Computed values

otherwise H-saturated Si(001)(2×1) containing rebonded SB steps, reaction AsCl3(g) → AsCl2* + Cl* (dissociative adsorption) at two neighbouring rebonded atoms at a step's foot (bare Si and bare Si), in-plane supercell area 4.73 nm²; r²SCAN+rVV10; zero-point correction to the adsorption energy before reaction 0.02 eV; zero-point correction to the reaction energy (from the separated reactants to the product) 0.04 eV